Formula  Symmetry  Case  Functional  Remark  Highest phonon wavenumber at q = 0 (without LO–TO splitting) [1/cm]
SnPb4STe4  R-3m, No. 166  +2% biaxial strain in the (10-10) plane  PBEsol  without LO-TO splitting  179